PBE run on rock-salt niobium monocarbide(0 0 1) surface [Fm3̄m], 11.1 Å thick (remark: doubtful: it includes the strain energy of another functional's geometry) finished: surface energy = 1.29 J/m2; vs observed: NbC (Fm-3m): mean surface energy 2.35 J/m²
PBE run on AuLi₂Mg₃(101̄0) surface [P3̄m1], 12.0 Å thick (remark: doubtful: it includes the strain energy of another functional's geometry) finished: surface energy = 0.96 J/m2